DFT results

When scrutinyite-type tin dioxide is calculated with DFT-r2SCAN, the formation energy per atom is -1.9 eV per atom. Experimentally, SnO2 (rutile, P42/mnm) has a formation enthalpy of -138.8 kcal/mol. We ran PBE+U on CaFe₂Sb₃O₈ (Ama2) and found that its formation energy per atom is -1.9 eV per atom. When SiGeO₄ (Cmmm) is calculated with SCAN, the formation energy per atom is -2.4 eV per atom. When In₄PAs₃ (I-42m) is calculated with DFT (LDA), the formation energy per atom is -0.2 eV per atom. We ran DFT-PBE on BeDyFe₁₂ (Fm-3c) and found that its formation energy per atom is 0.0 eV per atom. When AgBiO₂ (P4mm) is calculated with DFT-r2SCAN (remark: doubtful: it includes the strain energy of another functional's geometry), the formation energy per atom is -0.7 eV per atom. When GeSi₅ (P3m1) is calculated with PET-OMat-S (machine-learned potential), the formation energy per atom is 0.0 eV per atom. When β-brass (CuZn) (Pm-3m) is calculated with PBE+D3(BJ) (remark: doubtful: it includes the strain energy of another functional's geometry), the formation energy per atom is -0.1 eV per atom. Measurements on it find a formation enthalpy of -23.45 kJ/mol (β′, 298 K).